Computed values

Within transition-state theory on RPBE with PBEsol's prefactor, a single W adatom on Ru(0001) with In in a quarter of its top layer (remark: not checked against measurements; the added element's arrangement is assumed) is found to have a k_hop per path along the easiest direction (T = 25 °C) of 1.5e-24 s⁻¹, a k_hop per path along the easiest direction (T = 100 °C) of 2.9e-17 s⁻¹, a k_hop per path along the easiest direction (T = 250 °C) of 6.2e-09 s⁻¹ and a k_hop per path along the easiest direction (T = 400 °C) of 0.00025 s⁻¹.
Within PBEsol on r2SCAN geometries, the model's 14 N atoms bonded to five Ta in the electrode in a stack of a-Al₂O₃ between two TaN(001) contacts (remark: atoms' shifts narrowly missed their lab check; one small model of the interface; the stack has a lower, rebuilt form) is found to have an initial-state ⟨ΔEB⟩ of N 1s referenced to the mean line inside the electrode of -0.20 eV, a lowest N 1s binding energy shift without final-state screening, with zero at the mean line in the electrode interior of -0.45 eV and a highest N 1s binding energy shift in the initial-state approximation, relative to the average binding energy in the electrode interior of -0.01 eV.